First-principles data

[r²SCAN] fluorite-type NiSi2: N(E) within ~0.4 eV of E_F = 0.264 states/eV per atom
[GGA-PBE] PdRh (Pmmm), 3 + 3 superlattice: N(E) within ~0.4 eV of E_F = 1.642 states/eV per atom, intraband plasma frequency ω_p (isotropic average) = 5.661 eV, direction-averaged ρλ = 5.723 10⁻¹⁶ Ω m²
[LDA] S8Sn2WZr (C2/m, #12): N(E) within ~0.4 eV of E_F = 0.381 states/eV per atom
[GGA-PBEsol] Co8PdRu (P2/c, #13), 2 + 2 superlattice: N(E) within ~0.4 eV of E_F = 1.333 states/eV per atom, spin polarisation of the electronic states near the Fermi level = -30.91 %, highest spin magnetic moment among all atomic sites = 1.684 Bohr magnetons
[GGA-PBEsol] Se4SnZr (Cmmm, #65): N(E) within ~0.4 eV of E_F = 0.257 states/eV per atom
[GGA-PBE] AlCTiW (P6_3mc, #186): N(E) within ~0.4 eV of E_F = 0.419 states/eV per atom
[PW91] ThCr2Si2-type Co2P2Sr: N(E) within ~0.4 eV of E_F = 0.695 states/eV per atom, spin polarisation of the electronic states near the Fermi level = 17.61 %, highest spin magnetic moment among all atomic sites = 0.381 Bohr magnetons
[GGA-PBEsol] AlCo2Cu2In (P3m1, #156), 1 + 1 superlattice: N(E) within ~0.4 eV of E_F = 0.920 states/eV per atom, spin polarisation of the electronic states near the Fermi level = -54.15 %, highest spin magnetic moment among all atomic sites = 1.506 Bohr magnetons